We ran ωB97X-D3(BJ) on the exchange reaction MoCl5(g) + SiH2I2(g) → MoCl4I(g) + SiH2ClI(g) and found that its distance between the Mo and Cl atoms of the reacting bond in the first reactant is 2.28 Å, its Mayer bond order (MBO) of the reactive Mo–Cl bond in the first reactant is 1.13, its Mo partial charge in the first reactant (Hirshfeld scheme) is 0.65 e, its internuclear distance of the reacting Si–I bond in the second reactant is 2.41 Å, its Mayer's bond order for the reacting silicon-iodine bond in the second-listed reactant is 1.18 and its Si Hirshfeld charge (reactant 2) is 0.24 e.

We ran ωB97X-D3(BJ) on gaseous GeFCl3⁻ (doublet, anion of: trichlorofluorogermane) and found that its lowest Hirshfeld spin population on a single Cl atom is 0.09 and its highest Hirshfeld spin population among the chlorine atoms is 0.23.

When hafnium triiodide (HfI3) in P6_3/mcm, no. 193 is calculated with rev-vdW-DF2 (remark: not checked against measurements; has imaginary modes), the Gibbs formation energy at 200 °C under 1 bar I2, from solid Hf, harmonic phonons is -0.864 eV per atom, the Gibbs formation energy at 300 °C under 1 bar I2, from solid Hf, harmonic phonons is -0.806 eV per atom and the Gibbs formation energy at 400 °C under 1 bar I2, from solid Hf, harmonic phonons is -0.748 eV per atom.

When La4Si4I3 in C2/m, no. 12 (r2SCAN-relaxed structure, b < c < a) is calculated with LAK (remark: without dispersion, so weakly bound layers or chains may lie too far apart), the average carrier speed at the Fermi level is 4.39 ×10⁵ m/s.

We ran optB88-vdW//rev-vdW-DF2 on the dissociation of adsorbed CH3NHCHCH2 into adsorbed CH3NHCCH2 and H on the Co/Si-terminated CoSi(100) surface (remark: the same calculation in rev-vdW-DF2 missed its lab check) and found that its forward activation barrier from the adsorbed reactant is 0.91 eV and its E_TS − E(gas-phase reactant) is -0.85 eV.

We ran r2SCAN + Landauer transport on the hcp Ru(0001) / D022 Al3Nb(112) junction (bottom layer named first, 13:3 surface-cell coincidence, residual strain ≤ 2%, close-packed rows at 21° to those of the preceding crystal) (remark: this method missed its lab check on sharp joins of pure metals; an idealized interface; sensitive to the cell, as the crystal has few channels) and found that its AR is 8.59 fΩ m², its average probability that an electron coming from the lower Ru is reflected is 95.8 %, its R̄ (incident from the upper Al3Nb) is 25.2 % and its area-normalised Landauer conductance, G/A is 0.07043 ×10¹⁵ S/m².

When P42/nmc Hf0.75Zr0.25O2 containing 3.12% uncompensated V_O per O site (zero external stress, random alloy modelled by one Hf24Zr8O62 SQS) is calculated with HSE06 (remark: the same calculation in r2SCAN+rVV10 missed its lab check; functionals disagree widely), the tr(ε^S)/3 (static, relative) is 71.8, the lowest principal static κ at fixed strain is 17.8, the intermediate principal component of the static permittivity tensor (clamped) is 95.7 and the largest eigenvalue of the static dielectric tensor at fixed strain is 101.8.

We ran harmonic transition-state theory on optB88-vdW//rev-vdW-DF2 on SiClI2* → SiClI* + I* on the Si-terminated tetragonal WSi2(112) surface (remark: the same calculation in rev-vdW-DF2 missed its lab check on barriers) and found that its log10 of the forward rate constant in s⁻¹ at 200 °C is 11.1, its log10 of the forward rate constant in s⁻¹ at 300 °C is 11.3, its log10 of the forward rate constant in s⁻¹ at 400 °C is 11.5 and its log10 k_b (s⁻¹ per site, unit coverages) at 300 °C is 7.5.

When the reaction Ru(C6H6)(chd)* → Ru(cyclo[CCHCHCHCHCH])(chd)* + H* on Ru(0001) precovered with 10.1 H per nm² (1.59 nm² cell, chd: 1,3-cyclohexadiene) is calculated with harmonic transition-state theory on r2SCAN+rVV10//rev-vdW-DF2 (remark: the same calculation in rev-vdW-DF2 missed its lab check on clean surfaces' barriers; the search may have missed a lower arrangement of the layer; any barrier to entering the layer is left out; may be too fast, as any rise to the separated fragments isn't counted), the log10 of the reactive sticking probability at 300 °C, assuming no blocking by the layer is 0.0.

We ran CCSD(T)//ωB97X-D3(BJ) on the I⁻ + TiI⁺ ion-pair channel of gas-phase TiI2 under electron impact (remark: not checked against measurements) and found that its E_th (thermochemical, 0 K) is 7.52 eV.

When the etch step (*O)SiF3 + CF2(g) → SiF3-CF2-*O (CF2 inserting into the Si-O back bond; once the site has reacted with 1 HF) on α-quartz SiO2(0001) with 9.7 × 10¹⁴ F atoms/cm² (1.44 nm² surface cell) is calculated with transition-state theory on HSE06-D3(BJ)//r2SCAN+rVV10 with a CCSD(T) cluster correction (remark: r2SCAN+rVV10 missed its lab check on barriers), the log₁₀ of the barrier-crossing rate (s⁻¹ per free site) from the gas phase at 25 °C and 1 Torr is -25.5, the log₁₀ of the barrier-crossing rate (s⁻¹ per free site) from the gas phase at 250 °C and 1 Torr is -14.5, the log₁₀ of the barrier-crossing rate (s⁻¹ per free site) from the gas phase at 600 °C and 1 Torr is -8.4, the log10 of the elementary-step rate constant in s⁻¹ from the adsorbed state at T = 25 °C is -17.8 and the log10 of the elementary-step rate constant in s⁻¹ from the adsorbed state at T = 250 °C is -5.9.

When breakdown of CCHCHCHCO already adsorbed on rhodium (211) into CHCHCHC* and CO* is calculated with harmonic transition-state theory on optB88-vdW//rev-vdW-DF2 (remark: the same calculation in rev-vdW-DF2 missed its lab check on barriers), the log10 of the forward rate constant in s⁻¹ at 200 °C is 6.2, the log10 of the forward rate constant in s⁻¹ at 300 °C is 7.6, the log10 of the forward rate constant in s⁻¹ at 400 °C is 8.5 and the log10 k_b (s⁻¹ per site, unit coverages) at 300 °C is 0.9.

We ran detailed balance with unit sticking on r2SCAN+rVV10//rev-vdW-DF2 on Al(CH3)3 adsorbed on Mo(110) (remark: the same calculation in rev-vdW-DF2 missed its lab check on binding energies; some starts fell apart, so it may be short-lived) and found that its log10 of the thermal desorption rate constant k_des in s⁻¹ at 200 °C is -3.8, its log10 of the thermal desorption rate constant k_des in s⁻¹ at 300 °C is 0.2 and its log10 of the thermal desorption rate constant k_des in s⁻¹ at 400 °C is 3.0.

When L10 PtZn in P4/mmm is calculated with r²SCAN (remark: not checked against measurements), the S_F,open/S_F,total is 48 % and the closed hole pocket share of the Fermi surface area is 52 %.

When bond scission in a free ZrF2(NH2) molecule to form ZrF2 and NH2 is calculated with CCSD(T)//ωB97X-D3(BJ) (remark: not checked against measurements; a ground state's spin is unsure), the bond dissociation energy at 0 K is 4.65 eV.

When Sr-site-substituted SrTiO3 in the perovskite structure (3 Ba per 4 f.u.) (lowest arrangement found, (001) film at -3% biaxial strain, space group P4mm, pseudocubic axes a ≤ b) is calculated with PBEsol (remark: the same calculation in r2SCAN+rVV10 missed its lab check; for one orientation of the dopants; the cell is polar, so this may be a frozen ferroelectric's response; r2SCAN+rVV10 missed a lab check of how strain shifts anatase's soft mode; omits the quantum motion that keeps real SrTiO3 non-polar), the frequency of the a-polarised soft phonon is 172 cm-1, the b-axis soft-mode frequency is 172 cm-1, the ω_soft (E ∥ c) is 162 cm-1, the soft-mode fraction of the ionic dielectric tensor component ε_ion,aa is 0.35, the fraction of the b-axis ionic permittivity due to the soft mode is 0.35 and the proportion of the ionic dielectric response along c arising from the soft phonon is 0.46.